Hf2ZrSnO8 [P1, triclinic] (uniaxial [001] strain of +1.6%) was studied in PBEsol (remark: doubtful), where its hole mass (harmonic mean over directions) equals 2.792 m_e.

Within PBEsol, Cu2InAlO4 [P2/m, monoclinic] is found to have a hole mass (harmonic mean over directions) of 1.123 m_e.

ScAlSi2O7 [C2, monoclinic] was studied in mBJ (remark: doubtful), where its hole mass (harmonic mean over directions) equals 3.443 m_e.

ScB4N5 [R3m, rhombohedral] was studied in LDA, where its hole mass (harmonic mean over directions) equals 0.752 m_e.